DFT results

DFT (r2SCAN) predicts that LaAlTa2O8 (space group P2, no. 3) has a median photon energy of the optical transitions of 8.960 eV. DFT (PBEsol) gives MgCu2SiTe3S (space group Pc) a median photon energy of the optical transitions of 3.841 eV. hybrid DFT (HSE06) gives YbI2 (space group Pnnm, no. 58) (shear strain of +5.4% between the [001] and [100] directions) a median photon energy of the optical transitions of 7.899 eV, a strain energy of 2.934 meV per atom and a shear stress τ of 0.421 GPa. DFT (r2SCAN) gives Sr2SH2 (space group P-3m1, no. 164) (shear strain of +6.75% between the [1-100] and [0001] directions) a median photon energy of the optical transitions of 7.077 eV, a strain energy of 10.09 meV per atom and a shear stress τ of 2.263 GPa. DFT (r2SCAN) gives AgAlSe2 (space group P-4m2, no. 115) ((001) in-plane biaxial strain of -1.5%) a median photon energy of the optical transitions of 5.943 eV, a strain energy of 2.429 meV per atom and an avg. in-plane stress (+ = tension) of -1.056 GPa. rev-vdW-DF2 gives β-GaSe (+1% uniaxial deformation along [0001]) a median photon energy of the optical transitions of 4.321 eV, a strain energy of 0.116 meV per atom and a uniaxial stress σ (positive in tension) of 0.304 GPa. MVS predicts that stannite Cu2HgSnSe4 ((001) in-plane biaxial strain of +2%) has a median photon energy of the optical transitions of 3.575 eV. DFT (PBEsol) gives LaLu2TaO7 (space group Cmcm, no. 63) ((001) in-plane biaxial strain of +1.5%) a median photon energy of the optical transitions of 8.244 eV, a strain energy of 5.189 meV per atom and an avg. in-plane stress (+ = tension) of 4.461 GPa. mTASK predicts that chalcopyrite CdSnAs2 has a median photon energy of the optical transitions of 3.904 eV. mBJ gives ordered Sn0.5Ge0.5O (space group Pc, no. 7) ((010) in-plane biaxial strain of +1%) a median photon energy of the optical transitions of 5.079 eV. DFT (r2SCAN) gives Y2ScGaO6 (space group R-3, no. 148) (in the unit cell of Y2ScAlO6) a median photon energy of the optical transitions of 9.240 eV. rev-vdW-DF2 predicts that 4H-SnS2 (space group P63mc, no. 186) (under 2 GPa) has a median photon energy of the optical transitions of 4.691 eV. DFT (PBEsol) gives Ba2Y2O5 (space group C2/m) (on the lattice of Ba2Sc2O5) a median photon energy of the optical transitions of 8.473 eV. rMS-RPBEl predicts that Cd2Bi2O7 (space group C2/m, no. 12) has a median photon energy of the optical transitions of 2.684 eV. HSE06+BSE predicts that As2S3 (space group P21/m, no. 11) (in the unit cell of Sb2S3) has a median photon energy of the optical transitions of 2.189 eV. DFT (r2SCAN) predicts that LaF3 (space group P63/mmc, no. 194) has a median photon energy of the optical transitions of 12.20 eV. DFT (r2SCAN) gives Bi2AlS4I (space group C2/m, no. 12) a median photon energy of the optical transitions of 4.293 eV. DFT (r2SCAN) gives Pb2ZnWO6 (space group I4/m) a median photon energy of the optical transitions of 6.026 eV. DFT (r2SCAN) gives TiGeO4 (space group C2/m) (C2/m order with 25% unlike pairs) a median photon energy of the optical transitions of 7.427 eV. DFT (PBEsol) predicts that NaCuSe (space group Cmme, no. 67) has a median photon energy of the optical transitions of 4.598 eV. DFT (PBEsol) gives K2CuAuI6 (space group I4/mmm, no. 139) a median photon energy of the optical transitions of 1.107 eV and a harmonic mean of the directional hole effective masses of 0.215 m_e. mTASK predicts that ordered Sr0.25Ca0.75Po (space group Pm-3m, no. 221) has a median photon energy of the optical transitions of 6.448 eV. DFT (r2SCAN) predicts that Ag2GeSSe2 (space group Cmc21, no. 36) has a median photon energy of the optical transitions of 4.130 eV. SOGGA predicts that Ti4Rh4Sb3As (space group P-43m, no. 215) has a median photon energy of the optical transitions of 2.925 eV.